DFT results

α-rhombohedral elemental boron by HSE06 hybrid DFT -> calculated width of the largest electronic gap close to E_F 2.041 eV, calculated energy separation between the highest filled and lowest empty states 2.041 eV [expt.: B (β-B, R-3m): band gap = 1.5 eV]
AgAu3O6 (space group P1, no. 1) by DFT (PBEsol) -> harmonic mean of the directional hole effective masses 2.226 m0, alloy formation enthalpy from the Fdd2 parent compounds Ag2O3 and Au2O3 -10.09 meV per atom
Nb6WRh (space group I4/mmm) by r2SCAN meta-GGA -> lattice parameter a 4.586 Å, c-axis length 13.06 Å
Ni3AgAl4 (space group P4/mmm, no. 123) by SevenNet-l3i5 (machine-learned potential) (remark: without LO-TO splitting) -> highest-frequency Γ mode without LO–TO splitting 311 1/cm